Calculated properties

At the DFT-PBEsol level, Ni5Co in No. 12 shows a minimum first-shell distance around Ni of 2.433 Å and a maximum first-shell bond length around nickel of 2.454 Å.

According to r2SCAN+rVV10, NiPS3 in No. 12 has a minimum first-shell distance around Ni of 2.443 Å and a maximum first-shell bond length around nickel of 2.448 Å.

According to DFT-r2SCAN, NiAl2 in C2/m has a minimum first-shell distance around Ni of 2.446 Å and a maximum first-shell bond length around nickel of 2.914 Å.

According to DFT-r2SCAN, NiWO4 in P2/c has a minimum first-shell distance around Ni of 2.033 Å and a maximum first-shell bond length around nickel of 2.064 Å.

According to DFT-r2SCAN, NiAlNa2O4 in No. 10 (remark: not the ground state) has a minimum first-shell distance around Ni of 1.898 Å and a maximum first-shell bond length around nickel of 2.021 Å.

According to DFT-r2SCAN, Cu2Ni3Sn2 in Cm has a minimum first-shell distance around Ni of 2.402 Å and a maximum first-shell bond length around nickel of 2.637 Å.

At the DFT-PBEsol level, Cu5NiCo4 in No. 8 shows a minimum first-shell distance around Ni of 2.439 Å and a maximum first-shell bond length around nickel of 2.517 Å.